formula  symmetry  functional  remark  result
VCo2Ni  R-3m  DFT-r2SCAN  -  magnetic moment 0.3 μB/atom
Ag2MgSnSe4  I-42m  DFT-r2SCAN  -  formation energy -0.6 eV/atom
ordered CuTe0.5Se1.5  P21  HSE06+D3  -  formation energy -0.1 eV/atom
Ta2NiGe  P21/m  DFT-r2SCAN  -  shear modulus G 95 GPa; E 249 GPa
Ca2BiScO6  P21/c  DFT-HSE06  -  formation energy -2.5 eV/atom
ZnBeSi2N4  Pc  DD-r2SCANH with spin-orbit coupling  -  smallest vertical gap relative to the band gap Eg, both from DD-r2SCANH 0.09 eV
MgCd4S5  I-4  DFT-r2SCAN  -  magnetic moment 0.0 μB/atom
Cd2TiO4(310) slab  Fd-3m  DFT-r2SCAN  perhaps lowered by a distortion  surface energy γ 1.0 J/m²